First-principles data

With HSE06-D3(BJ)//r2SCAN+rVV10, we obtain for the etch step (*NH)(*O)2SiF + HF(g) + HF(g) → (*O)2SiF2···*NH2 + HF(g) (HF adding across the Si-N back bond, with a second HF as the proton's relay; NH in place of one of the site's O neighbours) on hydroxylated α-cristobalite SiO2(101) surface with a single-silanol density of 4.9 OH/nm² (1.63 nm² cell) (remark: not checked against measurements; a better way to the gas may need less) a desorption energy of the gaseous product of 0.51 eV.
Calculations on the reaction AsH3(g) + Cl* → AsH2* + HCl(g) (exchange with a surface group; the two bonds swap partners) at a surface Ge atom next to Ge on Cl-covered Si(001)-2×1 (2.36 nm² cell) with ωB97M-V//r2SCAN+rVV10 (remark: not checked against measurements; includes a rearrangement after desorption) yield a desorption energy of the gaseous product of -0.14 eV.
Calculations on the reaction H* + H* → H2(g) (recombinative desorption) at neighbouring atoms of two dimers in one row (Si-H and Si-H) on otherwise clean Si(001)-2×1, calculated in a cell of four dimers (1.18 nm² cell) with r2SCAN+rVV10 (remark: not checked against measurements; a bare dimer is flat rather than buckled in some state; a state with two lone dangling bonds may have a lower, spin-polarized form; includes a rearrangement after desorption) yield a desorption energy of the gaseous product of -0.15 eV.
Calculations on the reaction H* + H* → H2(g) (recombinative desorption; both atoms leave one Ge atom) with both atoms from the first of two neighbouring top atoms that aren't dimerised (GeH-H and SnH-H) on H-passivated Ge(001)-(2×1) (2.56 nm² cell) with ωB97M-V//r2SCAN+rVV10 (remark: not checked against measurements; includes a rearrangement after desorption) yield a desorption energy of the gaseous product of -0.17 eV.
Calculations on the ligand transfer F* + SiHCl(CH3)2 → Cl* + SiHF(CH3)2, which hands Cl to a top Hf atom (originally bonded to 5 F and 3 O) on fluorinated (-111)-oriented slab of monoclinic HfO2 with 18.3 × 10¹⁴ fluorine atoms per cm² (1.31 nm² cell) with RPBE//r2SCAN+rVV10 (remark: not checked against measurements; includes a rearrangement after desorption; the ligand ends on another atom; the starting site has a lower form; the surface is metastable, as it has a lower form) yield a desorption energy of the gaseous product of -1.69 eV.